DFT results

[GGA-PBEsol] (101) surface of α-cristobalite SiO2 with 4.9 Q³ silanols/nm², band of the antisymmetric C-H stretch of CH3 bonded to N (the lower in wavenumber of 2 such; 7 modes per cell) at the reacting site before the step O-Mo(NMe2)3* → O-MoH(NMe2)2* + MeN=CH2 (earlier: Mo(NMe2)4 binds at O-H and loses NMe2 as HNMe2), in-plane cell area of 1.6 nm² (remark: not checked against measurements; rough, from few k-points): IR intensity per cell summed over both in-plane directions = 120 km/mol
[r2SCAN+rVV10] NH2/NH-terminated β-Si3N4(0001) (6.0 NH2 nm⁻², 6.0 NH nm⁻²), band of the twist of CH2 bonded to two C (mixed with the twist of CH2 bonded to C and Si; one mode per cell) at the reacting site after the step N-H* + Si(nPr)(OMe)3 → N-Si(nPr)(OMe)2* + MeOH, in-plane cell area of 1.5 nm² (remark: not checked against measurements; the product may have lower forms): infrared intensity per cell for polarization perpendicular to the surface = 0.1 km/mol
[GGA-PBEsol] amorphous InGaZnO4 surface with 6.9 OH groups per nm², band of the C-C stretch of CH3 bonded to C (mixed with the O-C stretch of CH bonded to two C and O; the lower in wavenumber of 2 such; one mode per cell) at the reacting site before the step O-AlMe(OiPr)* + H2O → O-Al(OH)(OiPr)* + CH4 (earlier: AlMe2(OiPr) monomer binds at O-H and loses Me as CH4), in-plane cell area of 1.2 nm² (remark: not checked against measurements; one small patch, and a learned potential made the glass; rough, from few k-points): IR intensity per cell summed over both in-plane directions = 25 km/mol
[r2SCAN+rVV10] clean adatom-bearing Si(111)-2×2, band of the Si-Si stretch of SiH3 bonded to Si (mixed with the motion of the slab's own bonds; one mode per cell) at the reacting site after the step SiH4(g) → SiH3* + H* (at an adatom and the nearest rest atom (bare Si and bare Si)), in-plane cell area of 1.5 nm² (remark: not checked against measurements; the product may have lower forms): infrared intensity per cell for polarization perpendicular to the surface = 0.0 km/mol
[GGA-PBEsol] bare Ru(0001), band of the up-and-down vibration of H bonded to three Ru (one mode per cell) at the reacting site after the step N2H4 → NHNH2* + H* (N2H4 dissociates at a bond to H), 1.0 nm² cell (remark: not checked against measurements; the product may have lower forms): infrared intensity per cell for polarization perpendicular to the surface = 0.1 km/mol